With hybrid DFT (HSE06), we obtain for an Y–H defect pair (Y_Al–Hᵢ) in AlN (charge 0, spin 1/2, about Cs symmetry, nucleus: Al with 4 N at 1.85 to 1.93 Å and 1 H at 2.00 Å, 2.0 Å from the atom with the most spin, mean of 2 alike) (remark: this charge is never the stable one; the isotropic part lacks core polarization) a smallest-magnitude principal value of the ²⁷Al hyperfine tensor of -8.32 MHz, a ²⁷Al principal hyperfine constant A_ii (middle in magnitude) of -10.7 MHz and a largest-magnitude principal component of A(²⁷Al) of -11.0 MHz.